Calculated properties

formula; space group; theory; absolute value of the piezoelectric charge constant d_33 along the c axis [pC/N]
ZrPtSn; F-43m; r²SCAN, for one domain at 0 K; 0.0